Relaxed structures from a DFT study of interstitial Cu at the Ga core of the Frank partial of vacancy type in GaAs (F-43m)

They can include metastable forms and reference structures, such as a clean host or a free molecule. Learned potentials proposed many of the starting structures, and made any amorphous part.

The defect in the dipole's cell (As308CuGa308, charge -1), relaxed in r2SCAN:
617
Lattice="21.3215 -21.2769 -1.8854 20.0624 21.2769 1.9412 0 0 16.0337" pbc="T T T"
As 23.97 -11.869 0.049
Ga 26.29 -11.029 0.025
As 26.297 -8.572 0.025
Ga 21.705 -7.744 0.047
Ga 28.545 -7.587 -0.001
As 33.076 -7.486 0.034
Ga 7.86 -6.636 0.047
As 21.712 -5.301 0.043
As 28.499 -5.177 -0.012
Ga 24.012 -4.52 0.024
As 7.91 -4.166 0.035
Ga 30.569 -3.899 -0.001
Ga 10.274 -3.613 -0.03
Ga 3.348 -2.954 0.034
As 24.125 -2.09 -0.002
Ga 26.429 -1.255 -0.019
As 3.493 -0.469 0.045
As 19.103 -18.341 0.099
Ga 21.488 -17.577 0.098
As 21.582 -15.114 0.075
Ga 23.939 -14.332 0.061
Ga 16.956 -14.081 0.082
As 17.007 -11.619 0.073
Ga 19.352 -10.937 0.065
Ga 12.427 -10.395 0.082
As 19.382 -8.489 0.06
As 12.442 -7.94 0.092
Ga 14.812 -7.384 0.059
Ga 35.266 -6.272 0.055
As 14.844 -4.954 0.059
Ga 17.191 -4.326 0.063
As 35.267 -3.742 0.063
Ga 37.624 -2.853 0.065
As 17.245 -1.909 0.085
Ga 19.562 -1.175 0.062
Ga 12.7 -0.594 0.093
As 37.704 -0.354 0.059
Ga 14.959 2.112 0.214
Ga 30.059 -1.631 0.52
As 12.602 1.736 0.867
Ga 9.473 7.568 1.786
As 7.358 6.185 1.938
As 14.095 7.645 1.923
As 9.531 10.023 1.876
Ga 11.692 11.314 1.909
Ga 27.457 -14.286 2.034
As 27.471 -11.787 2.037
Ga 29.68 -10.619 2.012
As 22.839 -8.586 2.049
As 29.753 -8.163 2.026
Ga 25.148 -7.765 2.033
As 25.138 -5.319 2.028
Ga 27.392 -4.387 2.002
As 4.5 -3.833 2.036
Ga 6.889 -3.162 2.036
As 20.702 -2.014 2.049
As 27.652 -1.977 1.977
Ga 23.021 -1.259 2.023
As 7.168 -0.649 2.024
Ga 4.809 0.32 2.023
As 23.002 1.173 2.038
Ga 25.319 1.936 2.031
As 4.966 2.821 2.012
Ga 7.373 3.611 2.018
As 32.181 3.572 2.048
Ga 34.563 4.071 2.038
As 25.311 4.349 2.024
As 18.542 4.521 2.041
Ga 27.655 4.926 2.026
Ga 20.831 5.299 2.024
As 34.665 6.551 2.021
As 27.725 7.362 2.011
As 20.847 7.74 1.993
Ga 30.1 7.875 2.018
Ga 23.162 8.475 1.999
Ga 16.338 8.579 1.963
As 30.12 10.332 2.006
As 23.186 10.921 1.986
As 16.307 11.021 1.952
Ga 25.525 11.605 1.993
Ga 18.611 11.864 1.967
As 25.559 14.054 1.982
As 18.634 14.321 1.959
Ga 20.972 15.104 1.97
As 21.04 17.564 1.964
As 22.677 -18.405 2.107
Ga 17.934 -17.487 2.102
As 25.116 -15.145 2.068
As 18.063 -15.006 2.086
Ga 20.422 -14.274 2.081
As 20.479 -11.811 2.068
As 13.546 -11.323 2.076
Ga 22.814 -11.041 2.055
Ga 15.899 -10.707 2.077
As 15.922 -8.257 2.075
As 8.954 -7.561 2.059
Ga 18.27 -7.616 2.065
Ga 11.304 -6.958 2.067
Ga 31.902 -6.833 2.051
As 18.296 -5.181 2.067
As 11.32 -4.475 2.071
Ga 20.611 -4.449 2.051
As 31.85 -4.366 2.074
Ga 13.73 -4.112 2.065
Ga 33.996 -2.981 2.056
As 13.704 -1.718 2.072
Ga 16.084 -1.078 2.076
As 34.048 -0.307 2.058
Ga 38.946 0.454 2.059
Ga 31.903 1.111 2.074
As 16.26 1.313 2.089
Ga 18.529 2.09 2.057
Ga 13.997 5.253 2.126
As 11.571 4.741 2.535
Ga 30.326 -1.649 2.891
As 12.745 1.498 3.383
As 10.85 6.878 3.661
Ga 12.901 8.268 3.906
As 12.894 10.697 3.925
As 15.145 14.244 3.947
Ga 26.278 -11.027 4.042
As 26.29 -8.567 4.041
As 12.445 -7.93 4.048
Ga 28.522 -7.546 4.023
As 28.488 -5.144 4.032
Ga 24.014 -4.526 4.038
Ga 3.348 -2.957 4.032
As 24.13 -2.096 4.038
Ga 26.438 -1.27 4.014
Ga 19.567 -1.169 4.043
As 3.498 -0.473 4.003
Ga 1.159 0.398 4
Ga 35.354 0.514 4.039
As 26.406 1.121 4.048
Ga 21.871 2.011 4.041
Ga 15.044 2.107 4.024
As 8.552 2.615 4.046
As 35.617 3.055 4.044
Ga 3.745 3.655 3.998
As 21.92 4.448 4.034
Ga 24.23 5.182 4.042
Ga 17.435 5.343 4.043
As 31.207 6.963 4.036
Ga 33.574 7.494 4.029
As 24.274 7.616 4.003
As 17.44 7.776 3.986
Ga 26.612 8.275 3.994
Ga 19.736 8.584 3.998
As 26.639 10.711 3.992
As 19.747 11.033 3.977
Ga 29.012 11.257 4.007
Ga 15.129 11.766 3.954
Ga 22.073 11.796 3.986
As 22.117 14.253 3.976
Ga 24.469 14.97 3.987
Ga 17.46 15.127 3.961
As 17.497 17.597 3.954
Ga 19.864 18.399 3.962
As 19.966 20.877 3.954
As 19.105 -18.342 4.11
Ga 21.491 -17.581 4.112
As 21.58 -15.117 4.088
Ga 23.936 -14.336 4.076
Ga 16.946 -14.097 4.088
As 23.963 -11.872 4.062
As 17.002 -11.632 4.078
Ga 19.348 -10.944 4.073
Ga 12.432 -10.384 4.066
As 19.381 -8.495 4.068
Ga 21.705 -7.749 4.055
As 33.086 -7.506 4.053
Ga 14.81 -7.365 4.085
Ga 7.853 -6.631 4.062
Ga 35.27 -6.274 4.064
As 21.713 -5.305 4.053
As 14.836 -4.929 4.092
Ga 17.188 -4.323 4.072
As 7.895 -4.159 4.065
Ga 30.515 -3.79 4.128
As 35.271 -3.743 4.052
Ga 37.626 -2.852 4.067
As 17.249 -1.905 4.058
Ga 12.703 -0.786 4.13
As 37.707 -0.353 4.062
Ga 8.242 0.115 4.148
As 30.58 0.544 4.118
As 19.567 1.262 4.085
As 28.742 4.111 4.051
As 15.173 4.499 4.085
Ga 31.125 4.509 4.069
Ga 10.263 -3.638 4.176
Ga 11.028 3.09 4.249
As 10.347 -1.219 4.814
Ga 28.605 1.815 4.818
Cu 29.698 -1.594 5.162
Ga 9.558 7.328 5.785
As 9.596 9.872 5.828
As 7.346 6.148 5.9
As 13.996 7.514 5.939
Ga 11.695 11.287 5.935
Ga 27.492 -14.307 6.047
As 27.487 -11.801 6.034
Ga 29.716 -10.665 5.952
As 29.771 -8.19 5.997
Ga 25.139 -7.771 6.047
Ga 31.9 -6.806 6.04
As 4.465 -3.847 6.045
Ga 22.978 -1.266 6.034
Ga 4.662 0.341 6.033
As 22.946 1.164 6.045
Ga 25.233 1.893 6.038
As 4.949 2.823 6.001
Ga 7.373 3.603 6.018
As 25.346 4.329 6.03
Ga 27.674 5.055 6.029
Ga 20.813 5.289 6.037
As 34.653 6.525 6.035
As 27.709 7.456 6.019
As 20.858 7.733 5.997
Ga 30.101 7.897 6.031
Ga 16.251 8.51 5.981
Ga 23.17 8.479 6.003
As 30.127 10.349 6.017
As 23.187 10.921 5.992
As 16.283 10.974 5.963
Ga 25.53 11.587 6.001
Ga 18.59 11.841 5.977
As 25.558 14.041 5.994
As 18.624 14.305 5.967
Ga 20.965 15.096 5.976
As 21.039 17.559 5.966
As 22.689 -18.404 6.119
Ga 17.932 -17.489 6.112
As 25.135 -15.146 6.076
As 18.057 -15.008 6.096
Ga 20.416 -14.276 6.089
As 20.472 -11.814 6.078
As 13.533 -11.309 6.083
Ga 22.807 -11.044 6.066
Ga 15.894 -10.725 6.082
As 22.831 -8.591 6.062
As 15.921 -8.281 6.077
As 8.967 -7.565 6.065
Ga 18.266 -7.625 6.073
Ga 11.352 -7.086 6.079
As 25.117 -5.33 6.053
As 18.288 -5.191 6.072
As 11.405 -4.659 6.084
Ga 20.603 -4.458 6.058
Ga 27.372 -4.423 6.056
As 31.908 -4.299 6.062
Ga 13.741 -4.008 6.098
Ga 6.831 -3.162 6.066
Ga 34.073 -2.962 6.065
As 20.66 -2.025 6.057
As 27.59 -2.004 6.102
As 13.85 -1.565 6.136
Ga 16.2 -1.035 6.075
As 6.92 -0.633 6.085
As 34.142 -0.336 6.067
Ga 38.956 0.453 6.066
Ga 31.976 0.913 6.094
As 16.059 1.367 6.128
Ga 18.392 2.107 6.072
As 32.167 3.448 6.063
Ga 34.536 4.038 6.05
As 18.511 4.533 6.066
Ga 13.901 5.067 6.072
As 12.108 3.427 6.384
As 10.378 -1.183 7.34
Ga 28.606 1.818 7.293
As 10.704 6.857 7.841
Ga 12.836 8.185 7.94
As 12.882 10.642 7.943
Ga 26.288 -11.036 8.044
As 26.293 -8.581 8.045
Ga 28.546 -7.619 8.025
As 28.524 -5.216 8.032
Ga 10.274 -3.612 7.985
Ga 8.33 0.212 7.964
Ga 1.158 0.399 8.04
As 26.39 1.135 8.042
As 19.567 1.258 8.045
Ga 21.867 2.015 8.048
As 8.583 2.823 8.046
Ga 3.766 3.655 8.007
As 28.734 4.12 8.022
As 21.923 4.45 8.036
Ga 31.121 4.49 8.046
Ga 24.23 5.187 8.013
As 31.205 6.949 8.033
Ga 33.566 7.501 8.033
As 24.269 7.62 8.014
As 17.449 7.775 7.981
Ga 26.607 8.273 8.037
Ga 19.743 8.581 7.991
As 26.635 10.708 8.016
As 19.748 11.029 7.982
Ga 29.004 11.257 8.017
Ga 15.112 11.749 7.96
Ga 22.072 11.791 7.992
As 15.143 14.236 7.956
As 22.108 14.247 7.983
Ga 24.456 14.96 7.991
Ga 17.46 15.125 7.968
As 17.5 17.598 7.959
Ga 19.872 18.402 7.969
As 19.992 20.88 7.961
As 19.106 -18.342 8.116
Ga 21.49 -17.578 8.116
As 21.581 -15.115 8.092
Ga 23.938 -14.335 8.078
Ga 16.941 -14.1 8.099
As 23.968 -11.873 8.066
As 16.996 -11.635 8.09
Ga 19.343 -10.948 8.083
Ga 12.425 -10.397 8.099
As 19.374 -8.499 8.078
As 12.44 -7.943 8.108
Ga 21.697 -7.753 8.067
As 33.075 -7.471 8.055
Ga 14.809 -7.387 8.076
Ga 7.86 -6.633 8.064
Ga 35.274 -6.269 8.072
As 21.698 -5.31 8.066
As 14.841 -4.956 8.075
Ga 23.996 -4.536 8.06
Ga 17.187 -4.328 8.077
As 7.91 -4.164 8.051
Ga 30.572 -3.886 8.056
As 35.287 -3.741 8.076
Ga 3.349 -2.954 8.05
Ga 37.64 -2.854 8.079
As 24.07 -2.104 8.055
As 17.232 -1.91 8.094
Ga 29.559 -1.704 8.08
Ga 26.346 -1.255 8.095
Ga 19.543 -1.173 8.065
Ga 12.701 -0.594 8.107
As 3.494 -0.469 8.062
As 37.716 -0.356 8.077
As 30.541 0.505 8.067
Ga 35.365 0.51 8.079
As 35.618 3.046 8.053
As 15.115 4.514 8.115
Ga 17.391 5.345 8.076
Ga 14.958 2.111 8.228
Ga 10.731 4.354 8.158
As 12.602 1.736 8.883
Ga 9.474 7.567 9.801
As 14.099 7.64 9.942
As 9.533 10.023 9.887
Ga 11.69 11.321 9.932
Ga 29.691 -10.631 10.029
As 29.768 -8.174 10.045
As 25.156 -5.309 10.05
Ga 27.421 -4.374 10.027
As 27.749 -1.948 10.047
Ga 22.939 -1.246 10.037
As 7.169 -0.649 10.041
Ga 4.809 0.32 10.04
Ga 25.299 1.954 10.049
As 4.966 2.821 10.029
Ga 7.374 3.61 10.035
As 25.298 4.362 10.04
Ga 27.645 4.927 10.043
Ga 20.829 5.301 10.04
As 7.358 6.185 9.954
As 34.646 6.519 10.038
As 27.721 7.363 10.027
As 20.846 7.741 10.009
Ga 30.096 7.876 10.034
Ga 23.16 8.478 10.015
Ga 16.341 8.577 9.98
As 30.118 10.332 10.022
As 23.185 10.923 10.001
As 16.31 11.019 9.969
Ga 25.524 11.607 10.009
Ga 18.613 11.863 9.983
As 25.558 14.055 9.998
As 18.636 14.32 9.975
Ga 20.975 15.104 9.987
As 21.041 17.564 9.979
As 22.677 -18.406 10.125
Ga 17.935 -17.49 10.119
As 25.117 -15.146 10.085
As 18.061 -15.009 10.103
Ga 20.421 -14.275 10.097
Ga 27.458 -14.288 10.051
As 20.478 -11.812 10.085
As 27.474 -11.789 10.055
As 13.542 -11.33 10.092
Ga 22.815 -11.041 10.072
Ga 15.894 -10.713 10.093
As 22.842 -8.584 10.067
As 15.916 -8.264 10.091
Ga 25.153 -7.758 10.051
As 8.953 -7.559 10.075
Ga 18.263 -7.622 10.082
Ga 11.303 -6.958 10.083
Ga 31.899 -6.793 10.062
As 18.282 -5.187 10.084
As 11.318 -4.474 10.087
Ga 20.594 -4.454 10.069
As 31.897 -4.285 10.063
Ga 13.728 -4.112 10.081
As 4.5 -3.832 10.053
Ga 6.889 -3.162 10.053
Ga 34.056 -2.943 10.071
As 20.645 -2.017 10.063
As 13.7 -1.718 10.088
Ga 16.078 -1.078 10.09
As 34.067 -0.309 10.073
Ga 38.953 0.454 10.078
Ga 31.862 0.98 10.086
As 22.983 1.182 10.053
As 16.258 1.312 10.104
Ga 18.525 2.091 10.073
As 32.153 3.471 10.061
Ga 34.536 4.03 10.055
As 18.54 4.521 10.057
Ga 13.999 5.248 10.144
As 11.572 4.741 10.551
As 12.746 1.497 11.4
As 10.85 6.878 11.677
Ga 12.902 8.266 11.921
As 12.897 10.695 11.94
Ga 28.521 -7.583 12.036
As 28.514 -5.191 12.03
Ga 24 -4.538 12.047
Ga 3.349 -2.958 12.05
As 24.041 -2.107 12.021
Ga 26.313 -1.277 12.045
As 3.499 -0.474 12.021
Ga 1.16 0.398 12.019
As 26.388 1.119 12.047
Ga 15.045 2.104 12.042
Ga 3.746 3.654 12.015
As 31.203 6.95 12.041
Ga 33.569 7.486 12.043
As 24.27 7.623 12.021
As 17.442 7.774 12.004
Ga 26.609 8.279 12.009
Ga 19.737 8.583 12.016
As 26.638 10.714 12.008
As 19.749 11.032 11.995
Ga 29.01 11.259 12.022
Ga 15.132 11.765 11.971
Ga 22.074 11.796 12.004
As 15.151 14.243 11.964
As 22.117 14.253 11.994
Ga 24.469 14.971 12.004
Ga 17.466 15.126 11.977
As 17.504 17.596 11.972
Ga 19.87 18.399 11.98
As 19.97 20.876 11.971
As 19.104 -18.342 12.128
Ga 21.49 -17.581 12.129
As 21.579 -15.118 12.104
Ga 23.935 -14.338 12.092
Ga 16.946 -14.096 12.105
As 23.961 -11.875 12.079
As 17.001 -11.633 12.094
Ga 26.276 -11.035 12.059
Ga 19.346 -10.946 12.09
Ga 12.432 -10.385 12.08
As 26.285 -8.578 12.057
As 19.377 -8.498 12.084
As 12.443 -7.931 12.064
Ga 21.7 -7.754 12.071
As 33.084 -7.49 12.057
Ga 14.808 -7.366 12.101
Ga 7.853 -6.631 12.08
Ga 35.276 -6.271 12.078
As 21.701 -5.312 12.067
As 14.831 -4.93 12.109
Ga 17.183 -4.324 12.09
As 7.895 -4.158 12.083
Ga 30.565 -3.863 12.053
As 35.284 -3.741 12.072
Ga 37.637 -2.852 12.086
As 17.232 -1.906 12.079
Ga 19.543 -1.166 12.067
Ga 12.705 -0.786 12.149
As 37.711 -0.355 12.078
As 30.54 0.492 12.103
Ga 35.359 0.51 12.07
As 19.56 1.264 12.103
Ga 21.862 2.017 12.06
As 8.553 2.615 12.063
As 35.618 3.048 12.061
As 28.733 4.112 12.064
As 15.175 4.495 12.104
As 21.915 4.453 12.052
Ga 31.118 4.492 12.064
Ga 24.223 5.192 12.061
Ga 17.436 5.341 12.061
Ga 10.263 -3.637 12.194
Ga 29.541 -1.703 12.247
Ga 8.243 0.115 12.166
Ga 11.029 3.09 12.266
As 10.348 -1.219 12.833
Ga 28.598 1.814 12.814
Ga 9.559 7.324 13.803
As 9.599 9.868 13.849
As 7.346 6.147 13.918
Ga 11.692 11.295 13.94
Ga 29.717 -10.667 13.974
As 29.774 -8.193 14.016
Ga 27.39 -4.375 14.011
As 31.906 -4.311 14.048
As 27.648 -1.96 13.956
Ga 25.231 1.9 14.043
As 4.949 2.823 14.019
Ga 7.374 3.602 14.035
As 25.344 4.335 14.043
Ga 27.671 5.062 14.044
As 13.998 7.511 13.954
As 27.708 7.461 14.032
As 20.859 7.733 14.017
Ga 30.101 7.897 14.038
Ga 16.252 8.509 13.998
Ga 23.171 8.479 14.024
As 30.126 10.348 14.028
As 23.187 10.922 14.011
As 16.284 10.973 13.981
Ga 25.53 11.587 14.018
Ga 18.591 11.841 13.995
As 25.558 14.041 14.011
As 18.626 14.304 13.986
Ga 20.966 15.095 13.994
As 21.039 17.559 13.986
As 22.688 -18.404 14.136
Ga 17.929 -17.487 14.128
As 25.135 -15.146 14.093
As 18.059 -15.005 14.112
Ga 20.418 -14.273 14.106
Ga 27.492 -14.307 14.064
As 20.476 -11.81 14.095
As 27.488 -11.802 14.051
As 13.535 -11.303 14.099
Ga 22.81 -11.039 14.083
Ga 15.897 -10.721 14.098
As 22.837 -8.584 14.076
As 15.922 -8.278 14.093
Ga 25.145 -7.758 14.06
As 8.967 -7.567 14.082
Ga 18.267 -7.623 14.09
Ga 11.353 -7.087 14.096
Ga 31.906 -6.81 14.054
As 25.137 -5.314 14.051
As 18.287 -5.19 14.089
As 11.405 -4.659 14.101
Ga 20.601 -4.457 14.074
Ga 13.74 -4.008 14.117
As 4.465 -3.848 14.063
Ga 6.831 -3.163 14.084
Ga 34.065 -2.968 14.077
As 20.648 -2.024 14.073
Ga 22.961 -1.264 14.051
Ga 16.201 -1.035 14.103
As 6.92 -0.633 14.103
As 34.127 -0.335 14.08
Ga 4.662 0.341 14.05
Ga 38.954 0.452 14.087
Ga 31.96 0.926 14.071
As 22.944 1.166 14.058
As 16.059 1.366 14.149
Ga 18.393 2.106 14.094
As 32.167 3.456 14.053
Ga 34.536 4.041 14.061
As 18.512 4.533 14.086
Ga 13.902 5.065 14.089
Ga 20.813 5.289 14.059
As 34.653 6.527 14.05
As 13.85 -1.565 14.158
As 12.107 3.426 14.401
Ga 28.595 1.832 15.286
As 10.378 -1.184 15.359
As 10.704 6.856 15.86
As 12.88 10.645 15.949
Ga 8.33 0.211 15.981
As 26.394 1.134 16.039
Ga 3.765 3.655 16.024
As 28.739 4.129 16.031
Ga 31.127 4.508 16.045
Ga 24.235 5.181 16.034
As 31.207 6.963 16.041
Ga 33.57 7.509 16.047
As 24.271 7.616 16.033
As 17.449 7.776 15.999
Ga 12.835 8.187 15.95
Ga 19.743 8.581 16.01
As 26.636 10.707 16.034
As 19.748 11.029 16.001
Ga 29.006 11.254 16.033
Ga 15.11 11.75 15.975
Ga 22.072 11.791 16.011
As 15.141 14.237 15.973
As 22.108 14.247 16.002
Ga 24.456 14.96 16.009
Ga 17.459 15.126 15.985
As 17.498 17.599 15.982
Ga 19.871 18.402 15.988
As 19.991 20.881 15.979
Ga 1.157 0.399 16.057
Ga 35.348 0.511 16.1
As 30.588 0.636 16.075
As 19.574 1.257 16.066
Ga 21.876 2.01 16.069
As 8.583 2.822 16.063
As 35.613 3.052 16.07
As 21.928 4.446 16.056
As 15.115 4.515 16.133
Ga 17.391 5.345 16.095
Ga 26.61 8.272 16.055
Ga 10.731 4.354 16.176
